r2SCAN predicts that Al2Sc6C (Fm-3m, #225) has a plasma energy ħω_p of 2.48 eV, an RMS Fermi velocity of 2.31 ×10⁵ m/s and a ρ·λ of 19.2 ×10⁻¹⁶ Ω m². r2SCAN+rVV10 predicts that Pb2BaCs3Cl9 (P-3m1, #164) has a n(Cs 5p) per atom summed over filled states of 6.0, a cesium 5p band centre (filled states only, valence band top at zero) of -7.60 eV, a n(Ba 5p) per atom summed over filled states of 6.0, a barium 5p band centre (filled states only, valence band top at zero) of -11.48 eV, a n(Pb 6s) per atom summed over filled states of 2.0 and a lead 6s band centre (filled states only, valence band top at zero) of -6.05 eV. r2SCAN+rVV10 predicts that C13H9BrO (P-1, #2) has a me* of 22.00 m_0. r2SCAN predicts that Tm2Mo2C3 (C2/m) has a bulk modulus B0 of 173 GPa. r2SCAN gives ordered TaGa1.5Al0.5 (C2/m, #12) a shortest Ga–Ga bond length of 2.48 Å and a minimum Ta–Al interatomic distance of 2.74 Å. r2SCAN gives PtCo2 (Cmcm, #63) a shear modulus of 87.0 GPa, an elastic modulus of 232 GPa, a Poisson's ratio of 0.33, a theoretical density of 13.9 g cm⁻³, a K of 231 GPa and an A^U of 0.23. r2SCAN+rVV10 predicts that In2AgCaBr5 (Cmc21, #36) has an E_form of -1.2 eV per atom. r2SCAN+rVV10 shifted to the HSE06 gap predicts that VRb2Te3 (P-1, #2) has a refractive index n (λ → ∞) of 2.42, a high-frequency dielectric constant of 5.87, a refractive index at 589 nm of 2.63, a long-wavelength Δn of 0.403, an optical birefringence at 589 nm of 0.778 and a direct optical absorption onset E_onset at 1 μm⁻¹ of 1.57 eV. r2SCAN+rVV10 shifted to the HSE06 gap predicts that Ba3SeF3 (R-3) has an ordinary-ray index of refraction at a wavelength of 589 nm of 1.90 and a nc(589 nm) of 1.56. r2SCAN+rVV10 gives C2H8Hg3NSb3Se8 (Aem2, #39) a minimum N–H interatomic distance of 1.03 Å, a minimum H–C interatomic distance of 1.09 Å, a minimum H–Se interatomic distance of 2.51 Å, a minimum Sb–Se interatomic distance of 2.55 Å and a minimum Hg–Se interatomic distance of 2.62 Å. r2SCAN gives Ni3RhCu2 (C2/c) an on-site magnetic moment m_Rh of 0.42 μ_B and an on-site magnetic moment m_Cu of 0.05 μ_B. r2SCAN gives Zn3Ni2Sc2 (C2/m, #12) a n(Sc 3d) per atom summed over filled states of 2.1, a mean energy of the filled scandium 3d states measured from the Fermi level of -2.02 eV, a n(Ni 3d) per atom summed over filled states of 9.0, a mean energy of the filled nickel 3d states measured from the Fermi level of -2.04 eV, a n(Zn 3d) per atom summed over filled states of 9.9 and a mean energy of the filled zinc 3d states measured from the Fermi level of -7.41 eV.